Calculated properties

[r²SCAN] SrS3 (space group P-421m): mean static relative permittivity εs = 13.3, average polar optical phonon energy ħω_po = 23 meV, mean phonon frequency = 24 meV
[r²SCAN] cubic RbMgF3: mean static relative permittivity εs = 5.9, average polar optical phonon energy ħω_po = 52 meV, mean phonon frequency = 31 meV
[r²SCAN] ordered Cd0.75Zn0.25Te (space group P-43m): mean static relative permittivity εs = 10.5, average polar optical phonon energy ħω_po = 21 meV, mean phonon frequency = 13 meV
[r²SCAN] SrZnO2 (space group Pnma): mean static relative permittivity εs = 13.0, average polar optical phonon energy ħω_po = 58 meV, mean phonon frequency = 34 meV
[r²SCAN] CuMg2InS4 (space group I-42m): mean static relative permittivity εs = 8.0, average polar optical phonon energy ħω_po = 43 meV, mean phonon frequency = 27 meV
[r²SCAN] InGa3O6 (space group Cm): mean static relative permittivity εs = 13.4, average polar optical phonon energy ħω_po = 57 meV, mean phonon frequency = 46 meV
[r²SCAN] ordered In0.75Al0.25N (space group Cm): mean static relative permittivity εs = 11.6, average polar optical phonon energy ħω_po = 77 meV, mean phonon frequency = 47 meV
[r²SCAN] scheelite-type CaMoO4 (space group I41/a): mean static relative permittivity εs = 10.9, average polar optical phonon energy ħω_po = 60 meV, mean phonon frequency = 47 meV; vs expt.: static permittivity 9.5 (ceramic, microwave frequency, sintered with Y2O3-Li2O aid)
[r²SCAN] SrSi2O5 (space group Cmce): mean static relative permittivity εs = 12.5, average polar optical phonon energy ħω_po = 68 meV, mean phonon frequency = 60 meV
[r²SCAN] Ag3P11 (space group Cm): mean static relative permittivity εs = 11.0, average polar optical phonon energy ħω_po = 20 meV, mean phonon frequency = 32 meV
[r²SCAN] CdZn4Se4S (space group Imm2): mean static relative permittivity εs = 9.5, average polar optical phonon energy ħω_po = 31 meV, mean phonon frequency = 20 meV
[r²SCAN] Y3InO6 (space group R-3): mean static relative permittivity εs = 11.5, average polar optical phonon energy ħω_po = 73 meV, mean phonon frequency = 40 meV
[r²SCAN] Zn2GeSiP4 (space group I-4): mean static relative permittivity εs = 11.7, average polar optical phonon energy ħω_po = 48 meV, mean phonon frequency = 33 meV
[r²SCAN] wurtz-kesterite Cu2ZnSiS4: mean static relative permittivity εs = 8.8, average polar optical phonon energy ħω_po = 42 meV, mean phonon frequency = 29 meV
[r²SCAN] ZrSiO4 (space group I41/amd): mean static relative permittivity εs = 12.2, average polar optical phonon energy ħω_po = 82 meV, mean phonon frequency = 59 meV; vs expt.: static permittivity 12 (tetragonal)
[r²SCAN] MgTa2O6 (space group P42/mnm): mean static relative permittivity εs = 28.8, average polar optical phonon energy ħω_po = 88 meV, mean phonon frequency = 48 meV; vs expt.: static permittivity 30.3 (ceramic, at microwave frequency)
[r²SCAN] ordered Mg0.75Zn0.25O (space group Cm): mean static relative permittivity εs = 6.3, average polar optical phonon energy ħω_po = 82 meV, mean phonon frequency = 48 meV
[r²SCAN] ordered Ga0.75Al0.25N (space group Pm): mean static relative permittivity εs = 9.3, average polar optical phonon energy ħω_po = 96 meV, mean phonon frequency = 56 meV
[r²SCAN] Cu2SiSe3 (space group Cc): mean static relative permittivity εs = 12.3, average polar optical phonon energy ħω_po = 33 meV, mean phonon frequency = 22 meV
[r²SCAN] ordered In0.5Al0.5Sb (space group P-4m2): mean static relative permittivity εs = 13.7, average polar optical phonon energy ħω_po = 26 meV, mean phonon frequency = 20 meV
[r²SCAN] zinc-blende AlP (space group F-43m): mean static relative permittivity εs = 9.5, average polar optical phonon energy ħω_po = 62 meV, mean phonon frequency = 38 meV; vs expt.: static permittivity 9.8 (zincblende, 298 K)
[r²SCAN] altaite (PbTe): mean static relative permittivity εs = 252.4, average polar optical phonon energy ħω_po = 15 meV, mean phonon frequency = 9 meV; vs expt.: static permittivity 428 (298 K)
[r²SCAN] ordered In0.875Ga0.125P (space group F-43m): mean static relative permittivity εs = 12.5, average polar optical phonon energy ħω_po = 43 meV, mean phonon frequency = 26 meV
[r²SCAN] NaYP2S6 (space group P-1): mean static relative permittivity εs = 9.6, average polar optical phonon energy ħω_po = 26 meV, mean phonon frequency = 31 meV